DFT results

We ran HSE on tetragonal YNbO4 ((001)-plane biaxial strain: +1%) and found that its optical absorption threshold at 10 per micron is 5.771 eV, its power reflection coefficient at 589 nm is 12.67 %, its n at 589 nm is 2.105, its k at 589 nm is 0.000, its n at 193 nm is 2.894 and its k at 193 nm is 0.864.
When Bi2SO5 in P1 is calculated with LC-ωPBE, the calculated band gap is 8.21 eV.
We ran v2-sregTM on PuGaSn in P6/mmm and found that its net spin moment is 1.86 Bohr magnetons per atom.
We ran rev-vdW-DF2 on NO2 in P21/c and found that its VRH shear modulus G is 5.78 GPa, its Young's modulus (Voigt–Reuss–Hill average) is 14.67 GPa and its Voigt-Reuss-Hill Poisson ratio ν_VRH is 0.270.